{"compound": "Al5Ni2Ti", "space_group": "P2/m", "system": "In replacing Al (site 3 of 4), 1 in 20", "method": "DFT-r2SCAN", "density of states N(E) averaged over approximately E_F ± 0.4 eV [states/eV per atom]": 0.560}